First-principles data

1. stibnite Sb$_2$S$_3$ [Pnma], Ag at the Sb position, 4c site, 6-fold coordinated by sulfur, average site–S distance 2.84 Å: DD-RSH-CAM (remark: a lower state may be missing; less sure for a partly filled d or f shell; a charge may not be stable) charge-state transition level (-4/-2) referenced to the VBM 1.66 eV, charge-state transition level (-4/-2) under the CBM 0.15 eV
2. substitutional Zn on an Si site near the amorphous SiO$_2$/amorphous InGaZnO$_4$ interface, 5.3 Å into the amorphous SiO2 from interface 1, at a site bonded to 4 O, Fermi level at the VBM of amorphous InGaZnO4, against hcp Zn and Si: HISS (remark: one site in one model; a hybrid's energy for a metal is a doubtful reference; not checked against measurements) defect formation energy in charge state 0 9.25 eV, defect formation energy in charge state -1 12.51 eV, defect formation energy in charge state -2 15.41 eV
3. MeOH adsorbed on InP(100)-(2×2), ending in P dimers with one H each, non-dissociative adsorption, θ = 0.72 nm⁻²: HSE06-D3//r2SCAN+rVV10 (remark: not checked against measurements) adsorption energy (negative if bound) -0.49 eV
4. reaction Ni(acac)* → Ni* + acac* on Al-terminated Ni2Al3(10-11), acac: acetylacetonate: harmonic transition-state theory on optB88-vdW//rev-vdW-DF2 (remark: the same calculation in rev-vdW-DF2 missed its lab check on barriers; the barrier may be too low, as DFT didn't follow the whole path; the barrier may be far too high, as the path may not begin at the reactant's lowest pose; an earlier saddle may be higher) log10 k$_f$(200 °C) in s⁻¹ 3.9, log10 k$_f$(300 °C) in s⁻¹ 5.6, log10 k$_f$(400 °C) in s⁻¹ 6.8, base-10 logarithm of the per-site reverse rate constant in s⁻¹ at 300 °C and unit coverages 5.2
5. ZrHfO$_4$ [Pc], defect pair of an O-site vacancy and Y at the Zr position, ferroelectric orthorhombic phase with alternating (001) planes of Hf and Zr, q = +2, S = 1/2, at the O site neighboring 1 Hf and 2 Zr at 2.11 Å on average, near-C1 symmetry: r2SCAN on HSE06 geometries N↑ − N↓ summed over all Hf atoms -0.03 electrons, N↑ − N↓ summed over all O atoms 1.04 electrons, N↑ − N↓ summed over all Y atoms 0.00 electrons, N↑ − N↓ summed over all Zr atoms -0.01 electrons
6. In-Ga-Zn oxide (amorphous, 3:1:1 metal atomic ratio), Ga atom (bonded to 4 O; 3.60 Å from the defect) at an O vacancy (charge 0; the missing O was bonded to 2 In and 1 Ga; nearest metals In at 1.6 Å, Ga at 1.7 Å, In at 2.2 Å, In at 3.1 Å and Zn at 3.5 Å): DFT (r2SCAN) (remark: such values missed their lab check; a learned potential made the glass) ⁷¹Ga quadrupolar coupling constant C_Q 16.8 MHz, quadrupole asymmetry parameter η 0.63
7. polar orthorhombic (Pca21) ZrO2 with Zn on 6.25% of the cation sites and W on 6.25% of the cation sites, stress-free, one quasi-random Zr28Zn2W2O64 cell: r2SCAN+rVV10 average Z*$_{Born}$(Zn) 2.61 e, average Z*$_{Born}$(Zr) 5.40 e, average Z*$_{Born}$(W) 6.73 e, average Z*$_{Born}$(O) -2.65 e
8. the reaction Ir(C2H4)2(Cp)* → Ir(C2H4)(Cp)* + C2H4* on Ir(211) precovered with 7.7 CO per nm², 1.82 nm² cell: harmonic transition-state theory on optB88-vdW//rev-vdW-DF2 (remark: the same calculation in rev-vdW-DF2 missed its lab check on clean surfaces' barriers; may be too fast, as any rise to the separated fragments isn't counted) log10 k$_f$(200 °C) in s⁻¹ 12.6, log10 k$_f$(300 °C) in s⁻¹ 12.7, log10 k$_f$(400 °C) in s⁻¹ 12.8
9. Mo(110), with half a layer of O in threefold hollows (2×1), one impact of a neutral 25 eV Ar atom, incident along the normal, aimed at a point 0.1 Å from the highest atom, which is O, on a line that passes 0.10 Å from O 1.1 Å above the top and 1.65 Å from Mo at the top, slab at 0 K, depths below the host's highest atom, negative above it: r2SCAN molecular dynamics (remark: one trajectory, not a mean) kinetic energy (KE) of the substrate atoms at a simulation time of 1.2 fs 0.00 eV, kinetic energy (KE) of the substrate atoms at a simulation time of 7.1 fs 0.00 eV, kinetic energy (KE) of the substrate atoms at a simulation time of 13.1 fs 0.06 eV, kinetic energy (KE) of the substrate atoms at a simulation time of 19.6 fs 1.94 eV, kinetic energy (KE) of the substrate atoms at a simulation time of 24.6 fs 6.73 eV, kinetic energy (KE) of the substrate atoms at a simulation time of 32.8 fs 15.99 eV
10. NiFe [P4/mmm], (001) cleavage, L1_0 phase, Ni/Fe terminations, interlayer spacing of 1.77 Å at the cleavage plane: DFT-PBEsol energy per unit area to pull the two half-crystals rigidly apart by 0.15 Å 0.158 J/m2, energy per unit area to pull the two half-crystals rigidly apart by 0.3 Å 0.540 J/m2, energy per unit area to pull the two half-crystals rigidly apart by 0.45 Å 1.048 J/m2, energy per unit area to pull the two half-crystals rigidly apart by 0.6 Å 1.616 J/m2, energy per unit area to pull the two half-crystals rigidly apart by 0.8 Å 2.369 J/m2, energy per unit area to pull the two half-crystals rigidly apart by 1.05 Å 3.213 J/m2
11. free-standing (100) slab of polar orthorhombic (Pca21) Hf$_{0.5}$Zr$_{0.5}$O$_2$ with 6 cation layers, P along c, Hf/Zr alternating planes, 1×2, bare, 2×Ga_Hf and 1×V_O per 51 Å² cell, dopants in the top cation layer at the undoped film's lower-vacuum-level face: one-shot HSE06 on r2SCAN+rVV10 orbitals and geometries (remark: not checked against measurements; the doped film is only metastable) Ga solution energy with β-Ga$_2$O$_3$ as the Ga source and monoclinic HfO$_2$ as the sink -0.246 eV per Ga
12. second transition state in the aqueous cleavage of the Si-O bond of Si(OSi(OH)3)F2-OSi(OH)3 (a cluster model of SiO2) by water (helped by H3PO4), 3 further explicit waters, etchant at 1 mol/L, associative path; at this point: H transfer: B3LYP-D4/C-PCM length of the Si–O bond to the leaving group 1.706 Å, imag. freq. (abs. value) 533 1/cm
13. a shorted capacitor of polar (Pca21) Hf0.5Zr0.5O2 (111) between Ru(0001) electrodes, 6 cation planes thick, ordered alloy, hcp Ru strained to fit the film, abrupt single-domain model, polarization counted from cubic fluorite, with Ge in place of all the outermost cations at its top interface, polarized away from the top interface, planes counted from the interface that the polarization points away from: r2SCAN+rVV10 (remark: not checked against measurements) N(E$_F$) in cation plane 1 0.039 per eV per cation, N(E$_F$) in cation plane 2 0.0032 per eV per cation, N(E$_F$) in cation plane 3 0.00016 per eV per cation, N(E$_F$) in cation plane 4 0.00030 per eV per cation, N(E$_F$) in cation plane 5 0.0055 per eV per cation, N(E$_F$) in cation plane 6 0.12 per eV per cation
14. zinc-blende GeSi, Pd at the Si position: DD-RSH-CAM d$_{NN}$(Pd–Ge) at q = +1 2.44 Å, Pd displacement from the ideal lattice site, charge state +1 0.00 Å
15. reaction Co(iPr-amd)2* → Co(iPr-amd)* + iPr-amd* on Si-terminated CoSi2(111) precovered with 6.1 Co per nm², 1.49 nm² cell, iPr-amd: N,N'-diisopropylacetamidinate: r2SCAN+rVV10//rev-vdW-DF2 (remark: the same calculation in rev-vdW-DF2 missed its lab check on clean surfaces' barriers; the clean surface was searched harder than the layer; DFT didn't follow the whole path; may be bound too weakly, as this method favours another spin; it binds differently on the clean surface; the top lies below the separated reactants or products) difference in gas-referenced transition-state energy between the covered and clean surfaces (covered − clean) -1.34 eV
16. In-Ga-Zn oxide (amorphous, 2:1:3 metal atomic ratio), O atom (bonded to 2 In and 2 Zn; 2.68 Å from the defect) at an O vacancy holding two H (charge 0; as two H on metals; the missing O was bonded to 1 Ga and 3 Zn; nearest metals Zn at 1.9 Å, Zn at 2.0 Å, Zn at 2.5 Å, Ga at 3.2 Å and Zn at 3.3 Å): DFT (r2SCAN) (remark: not checked against measurements; a learned potential made the glass; with the core hole its sign may differ) initial-state ΔBE(O 1s) vs. the O mean in the defect-free film -0.48 eV, defect-induced initial-state shift in the O 1s binding energy of the same atom -0.14 eV
17. α-Al$_2$O$_3$ [R-3c], Be at the Al position, q = 0, S = 1/2, approximately C1 symmetry: r2SCAN on HSE06 geometries N↑ − N↓ summed over all Al atoms -0.02 electrons, N↑ − N↓ summed over all Be atoms 0.00 electrons, N↑ − N↓ summed over all O atoms 1.02 electrons
18. Si [P6$_3$/mmc], hexagonal-diamond structure, in tension along [10-10], other stresses relaxed: RPBE true stress at 1% tensile strain 1.62 GPa, true stress at 2.5% tensile strain 3.97 GPa, true stress at 5% tensile strain 7.67 GPa, true stress at 7.5% tensile strain 11.0 GPa, true stress at 10% tensile strain 13.7 GPa, true stress at 12.5% tensile strain 15.9 GPa
19. W [Pm-3n], interstitial Zn: optB86b-vdW on r2SCAN geometries (remark: not checked against measurements) E$_{sol}$(Zn) vs. bulk Zn 6.53 eV
20. reaction Al(dmap)* → Al* + dmap* on Al-terminated θ-CuAl2(001) precovered with 2.7 dmap per nm², 1.83 nm² cell, dmap: 1-dimethylamino-2-propoxide: harmonic transition-state theory on r2SCAN+rVV10//rev-vdW-DF2 (remark: the same calculation in rev-vdW-DF2 missed its lab check on clean surfaces' barriers; the surface itself rearranges; the layer rearranges into a higher form than its reference, and a lower one may exist; the search may have missed a lower arrangement of the layer; only an estimate, as no saddle converged; may be too fast, as any rise to the separated fragments isn't counted) log10 k$_f$(200 °C) in s⁻¹ 1.3, log10 k$_f$(300 °C) in s⁻¹ 2.8, log10 k$_f$(400 °C) in s⁻¹ 3.8
21. Al–Cl bond cleavage in surface-bound Al(CH$_3$CH(CH$_2$)CH$_3$)3Cl, giving adsorbed Al(CH$_3$CH(CH$_2$)CH$_3$)3 and adsorbed Cl, on Al/Cu-terminated η2-CuAl(001) (lattice axes b < c < a): optB88-vdW//rev-vdW-DF2 (remark: this method puts whole depositions too far uphill; a pose with a barely broken bond is lower) reaction energy for separately adsorbed reactants and products -0.06 eV
22. wurtzite ZnO [P6$_3$mc], interstitial As, charge state +3, free-carrier scattering neglected, defect concentration 1 × 10²⁰ cm⁻³, T = 300 K, RTA: r2SCAN + T-matrix and Boltzmann transport (remark: this method missed its lab check on dopants that give free carriers; the defect's scattering is probably a little low; its structure depends on the supercell's size) phonon frequency f_50 at 50% of the accumulated κ$_{ph}$ 1.8 THz, phonon MFP at 50% thermal conductivity accumulation 72 nm
23. cuprite (Cu$_2$O), interstitial Ca (Ca$_{i}$) diffusion, path: the lowest for long-range travel, charge +2: DFT (r2SCAN) (remark: a rival form or path lies close; not checked against measurements) energy barrier to migration with the cell volume changed hydrostatically by -1.5% 0.126 eV, minimum hopping barrier among orientations at ε$_{biaxial}$ = -2% in the (001) plane 0.087 eV, activation energy for migration in the most favorable orientation, uniaxially stressed along [110] to -1% strain 0.237 eV
24. reaction Rh(acac)(cod)* + O* → Rh(cod)* + CH3C(O)2CHC(CH3)O* on Rh(111) precovered with 5.1 O per nm², 1.57 nm² cell, acac: acetylacetonate, cod: 1,5-cyclooctadiene: rev-vdW-DF2 (remark: the barrier may be far too high, as the path may not begin at the reactant's lowest pose; the barrier may be too low, as DFT didn't follow the whole path; DFT didn't follow the whole path) length of the breaking Rh-O bond in the transition state 2.12 Å, C-O bond length in the transition state (forming bond) 2.23 Å, magnitude of the imaginary vibrational wavenumber at the saddle point, slab kept rigid 250 1/cm, q$_{ads}$(TS), net Bader charge -0.62 e, ZPE correction to the forward barrier -0.04 eV